r2SCAN meta-GGA predicts that orthorhombic Mn5OsN2 (manganese osmium nitride) (Cmmm, orthorhombic) has an E_f of -0.35 eV/atom.
r2SCAN meta-GGA predicts that hardystonite (Ca2ZnSi2O7) has an E_f of -3.00 eV/atom.
r2SCAN+rVV10 predicts that orthorhombic Cs2Li2BeAl2As4 (Ibam, orthorhombic) has an E_f of -0.52 eV/atom.
HSEsol predicts that triclinic Be2GeSi7O18 (P1, triclinic) has an E_f of -2.83 eV/atom.